First-principles data

According to LDA, tetragonal Bi7ScO4S8 (space group I4mm) (remark: doubtful: it includes the strain energy of another functional's geometry) has a Bi2OS2–Sc2OS2 mixing energy (P4/nmm endmembers as reference) of -3.651 meV/atom.